Computed values

Within HSE06 (relaxed in HSE06) + transition-state theory with r2SCAN prefactors, a-In-Mg-O (In:Mg = 5:1) containing an H_i defect (mean over samples) (remark: a learned potential made the glass; the activation energy is too high, to judge by measurements on In-Ga-Zn oxides) is found to have an activation energy of the defect diffusion coefficient, charge +1, 100–400 °C of 1.22 eV. Within LAK ΔSCF on r2SCAN geometries, a metal with a share of the trapped electrons at interstitial H (charge -1; with two electrons trapped on metals) in amorphous multicomponent oxide with In, Ga and Zn cations in a mole ratio of 1:2:1 (remark: not checked against measurements; a learned potential made the glass; without the cell's charged background, about 0.2 eV higher per unit of positive charge; some sites may ionize in a larger cell; most sites include a lasting rearrangement of the glass; most sites are probably less stable than at charge +1) is found to have a ΔEB(Ga 2p) relative to the Ga average in the defect-free film (mean of 17 sites where the atom is Ga) of -0.50 eV, a lowest Ga 2p chemical shift from the mean gallium binding energy in the defect-free film (17 sites where the atom is gallium) of -1.23 eV, a Ga 2p BE shift vs. the defect-free film's Ga mean (highest of 17 sites occupied by Ga) of 0.03 eV, a ΔEB(In 3d) relative to the In average in the defect-free film (mean of 27 sites where the atom is In) of -0.41 eV, a lowest In 3d chemical shift from the mean indium binding energy in the defect-free film (27 sites where the atom is indium) of -0.93 eV and an In 3d BE shift vs. the defect-free film's In mean (highest of 27 sites occupied by In) of 0.38 eV.